Simulation summary

* In$_3$SeF$_7$, neutral missing F atom (site 1 of 3) in a sheet, 33-site supercell: hybrid DFT (HSE06) (remark: doubtful) VBM depth below vacuum 4.47 eV
* scandium sesquiselenide (R$\bar{3}$m), freestanding sheet, 3L: r²SCAN+D3(BJ) VBM depth below vacuum 6.58 eV
* platinum disulphide (Pbca), freestanding sheet, 4L: sX-LDA VBM depth below vacuum 6.02 eV
* CaZnSn(001) surface (Pnma), 4.0 Å thick: HSEsol VBM depth below vacuum 3.07 eV
* BeZnTe$_2$(010) surface (Cm), 10.3 Å thick: PBEsol+D3(BJ) VBM depth below vacuum 5.27 eV
* BaSrCa$_2$Sb$_2$O(100) surface (I4mm), 4.8 Å thick: r²SCAN+rVV10 VBM depth below vacuum 2.45 eV
* gallium monosulfide(001) surface (Pnnm), 10.9 Å thick: AM05 VBM depth below vacuum 5.19 eV [experiment: GaS (P63/mmc): ionisation energy = 6.5 eV]
* SrHOI(010) surface (Pnma), 10.5 Å thick: vdW-DF-cx VBM depth below vacuum 4.99 eV
* Mg$_5$Se$_4$Te(100) surface (I$\bar{4}$m2), 6.4 Å thick: MS0 VBM depth below vacuum 5.61 eV
* PoHgSe$_2$ (C2/m), freestanding sheet, 4L: HSEsol VBM depth below vacuum 5.39 eV
* ZnBi$_2$O$_6$(10$\bar{1}$1) surface (P$\bar{3}$1m), 9.7 Å thick: hybrid DFT (HSE06) VBM depth below vacuum 8.44 eV
* Rb$_2$TeO$_2$F$_4$, (110)-oriented film, t$_{film}$ ≈ 10 Å, surface ∥ parent {10-10}_hex: DFT (r2SCAN) VBM depth below vacuum 5.98 eV